DFT results

When the transition state for gas-phase oxidative addition of SiH₂Cl₂ to IrH(PF₃)₃ to give IrH(SiH₂Cl)Cl(PF₃)₃ (singlet pathway) is calculated with ωB97X-D3(BJ), the Si-Cl distance (breaking bond) is 2.24 Å, the Si–Cl Mayer BO (bond being broken) is 0.81, the length of the forming Ir–Si bond is 2.61 Å, the Ir–Si Mayer bond order (forming bond) is 0.49, the length of the forming Ir–Cl bond is 2.44 Å and the Ir–Cl Mayer bond order (forming bond) is 0.41. We ran ωB97X-D3(BJ) on the gas-phase reaction SiHCl₂N(CH₃)₂ + HCl → SiCl₃N(CH₃)₂ + H₂ and found that its Si-Cl bond length in the first product (bond formed by the reaction) is 2.04 Å, its Mayer's bond order for the new silicon-chlorine bond in the first-listed product is 1.20, its partial atomic charge (Hirshfeld) on Si in product 1 is 0.38 e, its second-product H–H separation for the newly formed bond is 0.76 Å and its H–H Mayer bond order (newly formed bond, second product) is 1.00. We ran ωB97X-D3(BJ) on the transition state of the gas-phase oxidative addition Ir(acac)(cod) + SiH2Cl2 → Ir(SiH2Cl)(acac)(cod)Cl (singlet path; acac: acetylacetonate, cod: 1,5-cyclooctadiene) and found that its Si-Cl distance (breaking bond) is 2.21 Å, its Si–Cl Mayer BO (bond being broken) is 0.82, its length of the forming Ir–Si bond is 2.55 Å, its Ir–Si Mayer bond order (forming bond) is 0.56, its length of the forming Ir–Cl bond is 2.46 Å and its Ir–Cl Mayer bond order (forming bond) is 0.43. We ran ωB97X-D3(BJ) on the reactant complex of the gas-phase ligand exchange CuCl + Si(CH3)3(N(CH3)2) → Cu(N(CH3)2) + SiCl(CH3)3 (in the singlet electronic state) and found that its Si–Cl separation for the bond created by the reaction is 4.63 Å and its Si-Cl Mayer bond order (bond formed by the reaction) is 0.00. When the gas-phase oxidative addition Ir(Me-amd)(CO)2 + SiH2Cl2 → Ir(Me-amd)(SiH2Cl)Cl(CO)2 (Me-amd: N,N'-dimethylacetamidinate) is calculated with ωB97X-D3(BJ) (remark: the path may end in a higher isomer of the product), the silicon–chlorine distance across the broken bond in the product is 4.77 Å, the residual Si···Cl Mayer bond order in the product after cleavage of that bond is 0.11, the new Ir–Si bond length in the product is 2.34 Å, the MBO of the newly formed Ir–Si bond in the product is 0.79, the new Ir–Cl bond length in the product is 2.45 Å and the MBO of the newly formed Ir–Cl bond in the product is 0.65. When the gas-phase oxidative-addition pathway from Co(CH₂CHCH₂)(CO)₂ + SiH₂Cl₂ to Co(CH₂CHCH₂)(SiH₂Cl)Cl(CO)₂ is calculated with ωB97X-D3(BJ) (remark: a species has a lower, rearranged form; the path may end in a higher isomer of the product), the silicon–chlorine distance across the broken bond in the product is 4.53 Å, the residual Si···Cl Mayer bond order in the product after cleavage of that bond is 0.03, the MBO of the newly formed Co–Si bond in the product is 0.85 and the MBO of the newly formed Co–Cl bond in the product is 0.89. We ran ωB97X-D3(BJ) on the reactant complex of the gas-phase reaction MoOCl4 + Si(OH)3(Si(OH)3) → MoO(Si(OH)3)Cl3 + SiCl(OH)3 (singlet; second reactant: a molecular model of an oxygen vacancy, which is an Si-Si bond; surface modeled: silica) and found that its Si–Cl separation for the bond created by the reaction is 3.45 Å and its Si-Cl Mayer bond order (bond formed by the reaction) is 0.03. When the activated complex of the insertion SiCl₄(g) + SiHCl(g) → SiHCl₂SiCl₃(g) (singlet pathway) is calculated with ωB97X-D3(BJ), the Si-Cl distance (breaking bond) is 2.13 Å, the Si–Cl Mayer BO (bond being broken) is 0.92, the interatomic distance of the nascent Si-Si bond is 2.67 Å, the Mayer bond order for the newly forming silicon–silicon bond is 0.49, the length of the forming Si–Cl bond is 2.49 Å and the Si–Cl Mayer bond order (forming bond) is 0.46. We ran ωB97X-D3(BJ) on the ligand redistribution SiHCl₃(g) + Ga(CH₃)₃(g) → SiHCl₂CH₃(g) + Ga(CH₃)₂Cl(g) and found that its length of the reacting Si–Cl bond in the first reactant is 2.03 Å, its Mayer bond index for the Si-Cl bond that reacts in the first reactant is 1.22, its Si partial charge in the first reactant (Hirshfeld scheme) is 0.35 e, its Ga–C bond length (reacting bond, second reactant) is 1.97 Å, its Ga-C Mayer BO (reacting bond, reactant 2) is 1.03 and its Ga Hirshfeld charge (reactant 2) is 0.52 e. When the reactant complex of the gas-phase ligand exchange Ti(N(CH3)2)2Cl2 + SiH3N(CH3)2 → Ti(N(CH3)2)3Cl + SiH3Cl (singlet) is calculated with ωB97X-D3(BJ), the Si–Cl separation for the bond created by the reaction is 3.11 Å and the Si-Cl Mayer bond order (bond formed by the reaction) is 0.08.